When the hafnium-hafnium pair (Hf$_\text{Al}$–Hf$_\text{Al}$) in wurtzite aluminum nitride [P6$_{3}$mc, hexagonal] (spin-1/2 center with charge -1, near-Cs symmetry) is calculated with r2SCAN on HSE06 geometries, the net spin on all the Al atoms is 0.23 electrons, the net spin on all the Hf atoms is 0.49 electrons and the net spin on all the N atoms is 0.29 electrons.
When Si on Al's site next to Y on Al's site in alpha-Al2O3 [R-3c] (charge 0, spin 1/2, about C3 symmetry) is calculated with DD-PBE0 on HSE06 geometries (remark: this charge is never the stable one), the net spin on all the Al atoms is 0.02 electrons, the net spin on all the O atoms is 0.43 electrons, the net spin on all the Si atoms is 0.49 electrons and the net spin on all the Y atoms is 0.06 electrons.